{"compound": "a single Al adatom at a B step (with a triangular microfacet), with Ag in every second site of its edge, of Al(111)", "method": "transition-state theory on r²SCAN+rVV10", "remark": "this method missed its lab check on barriers; the adatom is metastable, as it's lower once it enters or rearranges the surface; the added element's arrangement is assumed; the prefactor is assumed, and may be tenfold off", "rate per path of descending the step by exchange (25 °C) [s⁻¹]": 1.4e+10, "rate per path of descending the step by exchange (100 °C) [s⁻¹]": 3.8e+10}
{"compound": "Cl at the [1-100](11-23) STGB in hcp Ru (tilt axis [1-100], boundary plane (11-23))", "system": "solute on the Ru site 1.4 Å away from the interface plane, boundary area of 0.83 nm² per solute atom", "method": "r2SCAN", "remark": "this method missed its lab check", "segregation energy from a substitutional site in bulk Ru (negative if bound) [eV]": -1.18}